| formula | symmetry | case | method | remark | ratio to the bulk's conductivity (at the same constant relaxation time) |
|---|---|---|---|---|---|
| Al3Sc | Pm-3m | free-standing 0.71 nm thick (111) film, 3 atomic layers, with 3.5 O atoms/nm² adsorbed in an ordered layer on the top face, 300 K, current along [10-1] | r2SCAN | not checked against measurements | 0.282 |
| cubic molybdenum | Im-3m, no. 229 | unsupported (111) film with a thickness of 0.46 nm, made, 5 atomic layers, 300 K, current along [10-1] | PBEsol + non-self-consistent spin-orbit coupling on rescaled r2SCAN geometries | not checked against measurements; very sensitive to the Fermi level | 0.0703 |
| tetragonal copper dialuminide | I4/mcm, no. 140 | unsupported (110) film with a thickness of 0.57 nm, made, 5 atomic layers, both faces Al-terminated and cut 1.35 Å above the next Al layer, 300 K, current along [001] | r2SCAN | not checked against measurements | 0.425 |